Ti8C5 (R-3m), -3.6% biaxial strain in the (0001) plane
functional: DFT (PBE)
mean density of states in a window of roughly ±0.4 eV centred on EF: 0.513 states/eV per atom
E_strained − E_unstrained: 47.80 meV/atom
half-trace of the in-plane stress tensor (compression negative): -16.98 GPa